{"formula": "bare Al(111) surface", "case": "surface Al atom (bonded to 6 Al, and to N of the adsorbate; 0.6 Å above the adsorbate-free surface's top heavy atom; one of 2 alike) beside intact adsorbed Hf(NEtMe)4, at a coverage of 0.69/nm²", "xc": "PBEsol ΔSCF on r2SCAN+rVV10 geometries", "remark": "its lab check passed, but had no case like this", "EB(Al 2p3/2) (EF = 0, calibrated to one experimental line) [eV]": 73.01, "XPS chemical shift of Al 2p3/2 from the substrate component [eV]": 0.36}
{"formula": "monoclinic ZrO2", "sg": "P21/c", "case": "interstitial O, net spin 1 μB at charge +1 and 0 μB at charge 0", "xc": "HSE06 hybrid DFT", "remark": "one charge is never the lowest (negative U); such energies were too low in their lab check", "classical (Franck-Condon) emission energy for radiative electron capture at charge +1 [eV]": 2.56}
{"formula": "a-InGaO (In:Ga = 1:1)", "case": "In atom (with a share of the trapped electrons; neighbours O at 2.12, 2.14, 2.20 and 2.25 Å; H at 1.80 Å; nearest metal In at 3.10 Å; 1.8 Å from the defect) at an O vacancy with one H 2.6 Å away (charge -1; as H on metal; the missing O was bonded to 2 In and 1 Ga; the metals nearest to the vacant site are Ga at 1.6 Å, In at 1.9 Å, In at 2.0 Å, Ga at 3.6 Å and In at 3.7 Å)", "xc": "r2SCAN ΔSCF", "remark": "not checked against measurements; a learned potential made the glass; metals trap two of the electrons, and in HSE06 such forms are almost never as stable as charge +1; without the cell's charged background, about 0.2 eV higher per unit of positive charge", "In 3d BE shift vs. mean In BE of the defect-free film [eV]": -0.54}
{"formula": "tetragonal moly disilicide", "sg": "I4/mmm", "case": "substitutional vanadium impurity at the silicon site", "xc": "r2SCAN meta-GGA", "remark": "not checked against measurements; may not be converged with the cell's size", "dissolution energy of V with elemental bulk V and Si as reference states [eV]": 1.84}
{"formula": "ordered Hf0.5Zr0.5O2", "sg": "Pc", "case": "substitutional gallium impurity at the hafnium site neighboring an oxygen vacancy defect, polar orthorhombic phase, Hf and Zr in alternate (001) planes, charge -2, spin 1/2, on the O site with 2 Hf and 1 Zr at a mean 2.11 Å, about C1 symmetry, nucleus: Zr with 7 O at 2.05 to 2.30 Å, with the most spin", "xc": "HSE06 hybrid DFT", "Voronoi atomic spin population ρ [electrons]": 0.268, "spin-up minus spin-down s occupation in the atom's PAW sphere [electrons]": 0.020, "PAW-sphere p spin population of the atom [electrons]": 0.003, "d contribution to the site's PAW-sphere spin magnetisation [electrons]": 0.180, "f-projected spin magnetization within the atom's PAW sphere [electrons]": 0.001}
{"formula": "reaction Pt(PF3)* → Pt* + PF3* on Si-terminated PtSi(011) (axes b < a < c) precovered with 12.7 Pt per nm²", "case": "surface cell area 1.58 nm²", "xc": "harmonic transition-state theory on RPBE//rev-vdW-DF2", "remark": "the surface itself rearranges; the layer rearranges into a lower form than its reference; an adsorbed state may be short-lived; the layer has a lower arrangement that the search missed; the barrier may be far too high, as the path may not begin at the reactant's lowest pose; counts from the reactant's rearranged layer; the top may be too high, as its layer is in a higher form than the reactant's; the layer is metastable; only an estimate, as no saddle converged", "decadic logarithm of the forward rate coefficient in s⁻¹ at 200 °C": 5.6, "decadic logarithm of the forward rate coefficient in s⁻¹ at 300 °C": 6.7, "decadic logarithm of the forward rate coefficient in s⁻¹ at 400 °C": 7.5}
{"formula": "an O vacancy near the interface of monoclinic ZrO2(001) on amorphous SiO2", "case": "0.8 Å into the monoclinic ZrO2 from interface 2, at a site bonded to 2 Zr", "xc": "HISS", "remark": "one site in one model; shallow levels aren't counted", "stable charge q for EF at the VBM of monoclinic ZrO2 [e]": 2, "stable charge with the Fermi level at the CBM of monoclinic ZrO2 [e]": -1}
{"formula": "Sb on the Si site near the interface of Si4O5N2 on Si(001)", "case": "1.2 Å deep in the a-Si4O5N2 layer measured from interface 2, bonded to 1 N and 3 O", "xc": "HISS", "remark": "one site in one model; not converged with the cell's size; the same calculation in HSE06 missed its lab check", "thermodynamic transition level ε(+1/0) relative to the Si valence band maximum [eV]": 1.12}
{"formula": "deprotonation of [B(H2PO4)(OH)2(H2O)] in water to give [B(HPO4)(OH)2]⁻, H2O and H⁺", "case": "ligand, in any protonation state: phosphate", "xc": "PBE0-D3(BJ)/SMD//B3LYP-D4 with 12 explicit outer waters", "remark": "the same calculation in ωB97M-V/SMD missed its lab check; the method's mean absolute error on like measurements is 2.2 log units", "pK_a at 25 °C": -1.1}
{"formula": "the reaction IrCl(CO)3* → Ir(CO)3* + Cl* on Al/Ir-terminated IrAl(110) precovered with 15.6 Ir per nm²", "case": "1.02 nm² cell", "xc": "RPBE//rev-vdW-DF2", "ETS relative to the gas-phase reactant [eV]": -2.24}
{"formula": "Sb substituting for Si at the coincidence interface of tetragonal MoSi2(110) with β-Si3N4(0001)", "case": "substituting on the most compressed Si site, one solute atom per 0.53 nm², matched at 3:1 surface cells, rotated by 29.9°, Si3N4 strained by 3.1% and 2.8%", "xc": "r2SCAN meta-GGA", "remark": "not checked against measurements; an idealized interface, with no sites tried inside the Si3N4", "segregation energy relative to a substitutional site in bulk MoSi2 (negative = favorable segregation) [eV]": -0.60}
{"formula": "hydroxylated m-HfO2(-111) with terminal and bridging OH coverages of 2.3 and 2.3 nm⁻²", "case": "C atom (in C6H15HfN2; bonded to 3 H and N; one of 2 alike) of the adsorbed product of the step O-Hf(NEtMe)3* → O-Hf(NEtMe)(NMeCHMe)* + HNEtMe (earlier: Hf(NEtMe)4 binds at O-H and loses NEtMe as HNEtMe), at a coverage of 0.76/nm²", "xc": "PBEsol ΔSCF on r2SCAN+rVV10 geometries", "remark": "not checked against measurements; the product may have lower forms", "C 1s core-level shift (CLS) vs. C bonded to 3 H and N in gas-phase TEMAH, averaged over 4 such atoms [eV]": -0.27}
{"formula": "tetragonal (P4mm) BaTiO3(001) sandwiched between short-circuited Pt(001) electrodes", "case": "17 cation planes (TiO2 termination), fcc Pt in-plane strained to match the film, abrupt single-domain, top-side terminal cations entirely replaced by Al, P away from the bottom interface, planes counted from that bottom interface", "xc": "r2SCAN+rVV10", "remark": "not checked against measurements", "layer-projected DOS at the Fermi energy, cation layer 1 [per eV per cation]": 0.12, "layer-projected DOS at the Fermi energy, cation layer 2 [per eV per cation]": 0.0081, "layer-projected DOS at the Fermi energy, cation layer 3 [per eV per cation]": 0.011, "layer-projected DOS at the Fermi energy, cation layer 4 [per eV per cation]": 0.00024, "layer-projected DOS at the Fermi energy, cation layer 5 [per eV per cation]": 0.0011, "layer-projected DOS at the Fermi energy, cation layer 6 [per eV per cation]": 1.6e-05}
{"formula": "Pca2₁ Hf0.5Zr0.5O2 with 3.12% Zn on cation sites, compensated by vacancies on 1.56% of O sites", "case": "(001) film, biaxial strain ε = 0%, one Zr16Hf15ZnO63 quasirandom cell, lowest-lying unconstrained +P to −P path found, 32 f.u.", "xc": "DFT (PBEsol)", "remark": "not checked against measurements; the path passes a structure below both polar states", "energy barrier to polarisation reversal, ΔEb [meV per formula unit]": 32.1}
{"formula": "N diffusion along the Σ5 twist grain boundary on the (001) plane of fcc Cu", "xc": "RPBE", "remark": "the same calculation in r2SCAN missed its lab check; may depend on the cell's width", "diffusion activation energy along [310], including any defect formation [eV]": 0.42, "diffusion activation energy along [-130], including any defect formation [eV]": 0.43, "minimum activation energy over directions, referenced to bulk diffusion [eV]": -0.44, "ΔQ + E_seg for the direction of lowest activation energy, with ΔQ = Qgb − Q_bulk [eV]": -0.93}
{"formula": "cubic carborundum", "sg": "F-43m", "case": "sodium interstitial at the C-core 30-degree Shockley partial, Burgers vector 1/6⟨112⟩, line along ⟨110⟩, glide plane (111), core structure: glide set, with its core atoms paired along the line, one defect per 12.3 Å of line", "xc": "r2SCAN meta-GGA", "remark": "this method missed its lab check in Si", "defect–dislocation binding energy for q = +1, positive for attraction [eV]": 4.49}